First-principles data

According to HSE06, a Ge dangling bond (backed by three O) with added H near the interface of GeO2 on Ge(001) (3.6 Å into the amorphous GeO2 from interface 2) (remark: one site in one model) has a total spin magnetisation in charge state 0 of 0.00 μ_B.
At the r2SCAN on HSE06 geometries level, the tin–carbon complex (Sn_Hf–C_O) in baddeleyite-type HfO2 (charge +1, spin 1/2, on the O site with 3 Hf at a mean 2.08 Å, about C1 symmetry, nucleus: O with 1 C at 1.41 Å and 2 Hf at 2.13 to 2.22 Å, 1.41 Å from the atom with the most spin) (remark: this charge is never the stable one; in a test radical the isotropic part was over 25% off the all-electron value) shows an isotropic hyperfine parameter a for ¹⁷O of -17.7 MHz and an anisotropic ¹⁷O hyperfine coupling constant b (A∥ = a + 2b) of -12.1 MHz.
According to transition-state theory on r2SCAN+rVV10 with PBEsol's prefactor, a single adatom of In at a step of type A (square microfacet) on Pt(111) (remark: this method missed its lab check on barriers; the slab's magnetism may be an artefact) has a single-path rate of adatom descent at the step via the hopping mechanism at 25 °C of 1e+09 s⁻¹, a single-path rate of adatom descent at the step via the hopping mechanism at 100 °C of 4.4e+09 s⁻¹, a single-path rate of adatom descent at the step via the hopping mechanism at 250 °C of 2.4e+10 s⁻¹ and a single-path rate of adatom descent at the step via the hopping mechanism at 400 °C of 6e+10 s⁻¹.
At the B3LYP-D4/C-PCM level, the third intermediate in the aqueous cleavage of the Si-O bond of SiF3-OAl(OH)2(H2O) (a cluster model of a silicate of Al) by OH⁻ (3 further explicit waters, etchant at 1 mol/L, associative path; at this point: adduct) shows a Si–O_LG distance (LG: leaving group) of 1.707 Å.
Experimentally, Co (Fm-3m) has a mean surface energy of 2.282 J/m² (high temperature, near melting point). At the r2SCAN+rVV10 on rescaled PBEsol geometries level, Co(4-1-30) (No. 194) (miscut from (10-10), no reconstruction, short first interlayer spacing on the terrace, lowest-energy step-edge termination (PBEsol), minimum coordination number 7 at Co) (remark: not checked against measurements) shows a surface energy per unit area of 2.82 J m-2.
At the LC-ωPBE-D3(BJ)/SMD//B3LYP-D4 level, ClO⁻-mediated Ge–H bond oxidation of the SiGe model cluster GeH(SiH3)2–H in aqueous solution (etchant conc. 1 M, single-step oxidation, 3 added explicit H₂O) (remark: this method missed its lab check; B3LYP-D4 and ωB97M-V disagree, so the saddle may be misplaced; only the oxidant's O transfer was searched, and its Cl transfer may be much faster; ωB97M-V's barriers for Ge and SiGe are far above those from measured etch rates) shows a Δ‡G at 25 °C (greatest increase from the reactants or any preceding local minimum) of 153.6 kJ mol⁻¹ and a per-bond log10 TST rate (rate in s⁻¹) for 1 M etchant at T = 25 °C of -14.1.
According to r2SCAN+rVV10, the reaction O-AlH2(NEtMe2)* + O3 → O-AlH(NEtMe2)(OOOH)* (oxidant's insertion; following O-H* + AlH3(NEtMe2) → O-AlH2(NEtMe2)* + H2; the grafted Al is bonded to one O of the surface) on α-cristobalite SiO2(101) with single silanols (one OH per surface Si) at 4.9 per nm² (1.63 nm² supercell) (remark: not checked against measurements) has an adsorption energy of the reactant before it reacts (negative values mean binding) of -0.38 eV, a reaction energy relative to the separated reactants of -4.21 eV and a reaction energy ΔE, separated reactants → product, at the most favorable site found of -4.37 eV.
At the r2SCAN level, a Ga atom (bonded to 4 O; 3.41 Å from the defect) at interstitial H (charge +1; as a hydroxyl; nearest metals Zn at 2.5 Å, In at 2.7 Å, Zn at 3.0 Å, Zn at 3.1 Å and Ga at 3.4 Å) in a-InGaZnO4 at a low density of 5.24 g/cm³ (remark: not checked against measurements; a learned potential made the glass; includes a lasting rearrangement of the glass; without the cell's charged background, about 0.2 eV higher per unit of positive charge; with the core hole its sign may differ) shows an initial-state Ga 1s core-level binding energy shift relative to the Ga average in the defect-free film of -0.16 eV and an initial-state Ga 1s core-level binding energy shift relative to the same atom in the defect-free structure of -0.22 eV.
According to PBEsol on HSE06 geometries, an N dangling bond (backed by three Ga) (charge -1; 0.9 Å into the GaN from the interface at the N face (000-1) of GaN; nearest its centre are N at 0.0 Å, Ga at 1.9 Å and Ga at 1.9 Å) in a stack of HfO2-on-GaN heterostructure with (0001) substrate orientation (remark: atoms' shifts narrowly missed their lab check; one small model of the interface) has a defect-induced O 1s core-level binding energy shift (initial-state approximation, mean of 3 atoms at 3.1 Å from the defect centre) of -0.24 eV, an initial-state ΔBE(N 1s) due to the defect (avg. of 2 atoms, lower ΔBE of 2 site types 3.2 Å from defect center) of -0.32 eV, a mean defect-induced chemical shift of the nitrogen 1s binding energy (initial state, 3 atoms, higher-valued of 2 environments at 3.2 Å from the defect centre) of -0.24 eV, a defect-induced Ga 2p core-level binding-energy shift without final-state effects, for an individual atom 3.2 Å from the defect centre of -0.27 eV and a defect-induced N 1s core-level binding-energy shift without final-state effects, for an individual atom 3.3 Å from the defect centre of -0.12 eV.
At the r2SCAN+rVV10 level, EtOH adsorbed on bare anatase TiO2(001) (molecular adsorbate, areal density 0.78 nm⁻²) (remark: the real surface's reconstruction is left out; the surface is metastable, as it has a lower form; at best metastable, as a reacted form is lower in r2SCAN+rVV10; a bond of the surface opens) shows a Bader net charge on the adsorbed molecule or its fragments of 0.09 e and an adsorbate-induced shift of the vacuum level of -0.39 eV.
According to HSE06+D3(BJ)//r2SCAN+rVV10, the Pb adatom on single-layer 1T-PtSe2 (remark: the same calculation in r2SCAN+rVV10 missed its lab check on metal adatoms; the program warned about an electronic state; may depend on the cell and k-mesh) has an E_ads (vs. isolated atom, negative = bound) of -1.628 eV.
According to PBEsol at r2SCAN's lattice, the germanium–carbon complex (Ge_Zr–C_O) in baddeleyite (ZrO2) (charge +4, at a 3-fold site of O, C1 symmetry, local vibrational mode: the 2nd highest of 3, mainly a stretch of O-C) (remark: its lab check passed, but had no case like this) has a harmonic frequency of 1395 cm-1.